Computed values

Q: What does HSE06 on r2SCAN+rVV10 geometries give for AlN in the flat-layer P6_3/mmc-type hexagonal structure (planarity imposed), with Zn on 8.33% and Hf on 8.33% of cation sites (Al40Zn4Hf4N48 SQS supercell, one configuration, coherent with wurtzite (0001) at -3% biaxial strain) (remark: not checked against measurements)?
A: The highest filled level relative to the wurtzite film's (aligned at the anions) is 1.02 eV and the lowest empty level relative to the wurtzite film's (aligned at the anions) is 0.75 eV.

Task: estimate the HSE06 on r2SCAN+rVV10 geometries result for AlN:O in the held-flat layered hexagonal structure, O on 6.25% of anion sites, compensating cation vacancies on 2.08% of cation sites (clamped to the wurtzite phase's (0001) plane at +1% biaxial strain, Al47N45O3 cell) (remark: not checked against measurements).
Answer: highest filled level relative to the wurtzite film's (aligned at the anions) 0.44 eV and lowest empty level relative to the wurtzite film's (aligned at the anions) 0.90 eV

Task: estimate the HSE06 on r2SCAN+rVV10 geometries result for AlN in the flat-layer P6_3/mmc-type hexagonal structure (planarity imposed), with Mg on 8.33% and Zr on 8.33% of cation sites (Al40Mg4Zr4N48 SQS supercell, one configuration, coherent with wurtzite (0001) at 0% biaxial strain) (remark: not checked against measurements).
Answer: highest filled level relative to the wurtzite film's (aligned at the anions) 1.17 eV and lowest empty level relative to the wurtzite film's (aligned at the anions) 0.17 eV

Q: What does HSE06 on r2SCAN+rVV10 geometries give for layered hexagonal (held flat) ZnO with Cd on 8.33% of the cation sites (clamped to the wurtzite phase's (0001) plane at -3% biaxial strain, one quasi-random Zn44Cd4O48 cell) (remark: not checked against measurements)?
A: The highest filled level relative to the wurtzite film's (aligned at the anions) is -0.06 eV and the lowest empty level relative to the wurtzite film's (aligned at the anions) is -0.13 eV.